formula; system; functional; remark; result
amorphous InGaZnO4 of low density (5.24 g/cm³); "In atom (with a share of the trapped electrons; neighbours O at 2.11, 2.15 and 2.17 Å; nearest metal Ga at 2.61 Å; 3.44 Å from the defect) at an O vacancy holding one H (charge -1; as H on metal; the missing O was bonded to 2 Ga and 1 Zn; nearest metals Ga at 1.7 Å, Ga at 1.8 Å, Zn at 3.1 Å, Zn at 3.3 Å and In at 3.4 Å)"; r²SCAN; "such values missed their lab check, which had only other elements; a learned potential made the glass; metals trap two of the electrons, and in HSE06 such forms are almost never as stable as charge +1; the sign means little, as η is near 1"; "quadrupole coupling C_Q of ¹¹⁵In 259 MHz; field-gradient asymmetry η 0.86"
a-In2O3; In atom (bonded to 5 O at 2.02 to 2.47 Å), quenched, defect-free, sample ID 2; LAK on r2SCAN geometries; "such values missed their lab check, which had only other elements; a learned potential made the glass"; quadrupole coupling C_Q of ¹¹⁵In -386 MHz